Crystal & Space group & Case & Functional & Remark & Result \\
\hline
monoclinic HfO2 & P21/c & Sn on Hf's site next to Ta on Hf's site, charge 0, spin 1/2, about C1 symmetry, nucleus: O with 2 Hf at 2.02 to 2.10 Å and 1 Sn at 2.08 Å, 2.08 Å from the atom with the most spin & DD-PBE0 on HSE06 geometries & this charge is never the stable one & isotropic ¹⁷O hyperfine coupling a -67.1 MHz; axial ¹⁷O hyperfine coupling b (A∥ = a + 2b) -9.44 MHz; quadrupole coupling eQVzz/h of ¹⁷O -2.96 MHz; net spin on the atom (in its Voronoi cell) 0.062 electrons \\
baddeleyite (ZrO$_{2}$) & - & Cl-Nb pair (ClO–NbZr), charge -1, spin 1/2, on the O site with 3 Zr at a mean 2.09 Å, about C1 symmetry, nucleus: O with 3 Zr at 2.12 to 2.18 Å and 1 Nb at 2.20 Å, 2.2 Å from the atom with the most spin & r2SCAN on HSE06 geometries & in a test radical the isotropic part was over 25% off the all-electron value & isotropic ¹⁷O hyperfine coupling a -4.80 MHz; axial ¹⁷O hyperfine coupling b (A∥ = a + 2b) -4.85 MHz \\
alpha-Al$_{2}$O$_{3}$ & R$\bar{3}$c & Hf-Si pair (HfAl–SiAl), charge -1, spin 1/2, about C3 symmetry, nucleus: O with 3 Al at 1.85 to 1.95 Å and 1 Si at 1.87 Å, 1.87 Å from the atom with the most spin, mean of 3 alike & PBEsol on HSE06 geometries & this charge is never the stable one & isotropic ¹⁷O hyperfine coupling a -87.2 MHz; axial ¹⁷O hyperfine coupling b (A∥ = a + 2b) -10.8 MHz; quadrupole coupling eQVzz/h of ¹⁷O 1.84 MHz; net spin on the atom (in its Voronoi cell) 0.081 electrons \\